DFT results

Compound & Space group & Case & Method & Interatomic distance for the most elongated Mo–Mo neighbor pair under 11.2% tensile strain [angstrom] & Interatomic distance for the most elongated Mo–Mo neighbor pair under 12.5% tensile strain [angstrom] & Interatomic distance for the most elongated Mo–Mo neighbor pair under 15% tensile strain [angstrom] \\
\hline
molybdenum & No. 229 & ordered substitutional alloy with In occupying 1/16 of the Mo sites, neutral Mo₁₅In supercell, space group Pm-3m, uniaxial tension along [100], transverse stresses relaxed & r2SCAN meta-GGA & 3.677 & 3.733 & 3.844 \\